Crystal & Case & Theory & Sr–I interatomic distance (central atom to ligand) [angstrom] & I-Sr-I bond angle [°] \\
\hline
gaseous SrI2 & name: strontium diiodide & ωB97X-D3(BJ) & 2.926 & 179 \\